Calculated properties

H interstitial near SiO₂ on polar-face 4H-SiC, 2.4 Å into the 4H-SiC from interface 2, the C face, (000-1), of 4H-SiC against SiO2, bonded to 1 C + 1 Si at charge +1, bonded to 1 C at charge -1 by HISS (remark: one site in one model; the same calculation in HSE06 missed its lab check) -> defect level (+1/0) above E_V of 4H-SiC 0.53 eV, defect level (0/-1) above E_V of 4H-SiC 2.50 eV
cubic Al₂Au [Fm3̄m], randomly placed Al vacancies, 5.8 defects per 100 lattice sites, i.e. 9% of the Al sublattice by PBEsol -> minimum interatomic distance r_min for Au-Au pairs 4.09 Å, minimum interatomic distance r_min for Au-Al pairs 2.53 Å, minimum interatomic distance r_min for Al-Al pairs 2.87 Å